DFT results

| compound | symmetry | system | method | remark | result |
|---|---|---|---|---|---|
| Sc7Co2Se2 | Imm2 | V substituting for Sc (next to 3 Se), 1 in 21 | PET-OMat-S (machine-learned potential) | - | substitutional energy 1.7 eV |
| (101̄0)-oriented trigonal Ca₂InPd₄Sn surface | P3̄m1 | 7.9 Å thick layer | rMS-RPBEl | doubtful | N(E) within ~0.2 eV of EF 0.477 states/eV per atom |
| (100)-oriented tetragonal As₂BaMg₂ surface | I4/mmm | 4.3 Å thick layer | HSE06 | - | calculated band-gap energy 1.8 eV |
| tetragonal INU | P4/nmm | two-dimensional (2D) nanosheet, 1L | HSE06+D3(BJ) | doubtful | electron affinity χ 3.8 eV |
| orthorhombic N₅Ti₃Zr₂ | Immm | neutral titanium vacancy (V(Ti)) (site 1 of 2), 50-atom supercell | r2SCAN | - | average outward displacement of the defect's nearest neighbors 0.138 Å; max. displacement of host atoms 0.155 Å |
| tetragonal Ba₂InSr | P4mm | cesium replacing barium (Cs(Ba)) (12-fold site), 1 out of 16 | r2SCAN+D4 | - | N(E) within ~0.4 eV of EF 1.108 states/eV per atom |
| (112̄0)-oriented rhombohedral InPSZn surface | R3m | 4.0 Å thick layer | PBEsol | - | ionisation energy 5.7 eV |
| (100)-oriented tetragonal CuMg₆Zn surface | I4/mmm | 6.6 Å thick layer | r2SCAN | - | vacuum work function 3.8 eV |
| (112̄0)-oriented trigonal potassium hexahydridosilicate surface | - | 7.9 Å thick layer | r2SCAN+D4 | - | electron affinity χ 2.1 eV |
| (100)-oriented tetragonal CuNb₆Ni surface | I4/mmm | 11.6 Å thick layer | r2SCAN | - | N(E) within ~0.2 eV of EF 1.061 states/eV per atom |
| trigonal HgSTe₃Zn₃ | P3m1 | - | PBEsol | - | K0 50 GPa |
| rhombohedral As₅GaIn₇Sb₃ | R3m | neutral antimony vacancy (V(Sb)) (site 1 of 3), 48-atom cell, μi = μi(pure element) | r2SCAN | - | formation energy E_f 2.0 eV |